First-principles data

a free-standing (001) film of 6 cation layers cut from polar orthorhombic (Pca21) Hf0.5Zr0.5O2, polar axis c, Hf and Zr in alternate planes, 1×2 cell, with 2 × (OH⁻ added on the positive face and H⁺ added on the negative face), doped with 2 Nd for Hf and 1 O vacancy per 53 Å² cell, dopants in the outermost cation layer at the polarization's negative face | r2SCAN+rVV10 (remark: not checked against measurements) | solution energy (taking up hexagonal Nd2O3 and giving off monoclinic HfO2) -0.590 eV per Nd